{"compound": "Hg2Cd2SeTe3", "space_group": "Fmm2", "method": "optPBE-vdW", "volume [Å³ per atom]": 35.4}
{"compound": "KHBr2", "space_group": "#140", "method": "SevenNet-0 (machine-learned potential)", "volume [Å³ per atom]": 30.3}
{"compound": "half-Heusler CoTiAs", "method": "r2SCAN meta-GGA", "volume [Å³ per atom]": 14.4}
{"compound": "Ni2TaP2", "space_group": "#164", "method": "MACE-MPA-0 (machine-learned potential)", "volume [Å³ per atom]": 13.5}